Simulation summary

We ran r2SCAN+rVV10 on an unsupported 5-cation-layer HfO2 (111) slab cleaved from the monoclinic P21/c phase (double-sided H2O adsorption, 2 per side per 49 Å² cell) (remark: not checked against measurements) and found that its mean cation–anion bond length in cation layer 1 (numbered from the surface, average of the two faces) is 2.122 Å, its mean cation–anion bond length in cation layer 2 (numbered from the surface, average of the two faces) is 2.121 Å and its mean cation–anion bond length in cation layer 3 (numbered from the surface, average of the two faces) is 2.124 Å.

When an unsupported 8-cation-layer (110) slab cleaved from ferroelectric o-Hf0.5Zr0.5O2 (Pca21) (c as the polar axis, Hf layers alternating with Zr layers, each surface carrying 1 adsorbed HF per 37 Å²) is calculated with r2SCAN+rVV10 (remark: not checked against measurements), the mean cation–anion bond length in cation layer 1 (numbered from the surface, average of the two faces) is 2.084 Å, the mean cation–anion bond length in cation layer 2 (numbered from the surface, average of the two faces) is 2.132 Å, the mean cation–anion bond length in cation layer 3 (numbered from the surface, average of the two faces) is 2.134 Å and the mean cation–anion bond length in cation layer 4 (numbered from the surface, average of the two faces) is 2.137 Å.